Computed values

compound; theory; remark; result
CCCC(CF3)O adsorbed on Al/Cu-terminated θ-CuAl2(101); rev-vdW-DF2; the surface itself rearranges; "shortest bond from adsorbate C to surface Al 1.98 Å; shortest bond from adsorbate C to surface Cu 2.06 Å; shortest bond from adsorbate O to surface Al 1.82 Å; longest C-C bond length within the adsorbate 1.53 Å; C-O bond length within the adsorbate 1.31 Å; longest C-F bond length within the adsorbate 1.36 Å"
CH2CH on Al-terminated NiAl(100); rev-vdW-DF2; -; "shortest bond from adsorbate C to surface Al 2.03 Å; longest C-H bond length within the adsorbate 1.13 Å; C-C bond length within the adsorbate 1.54 Å"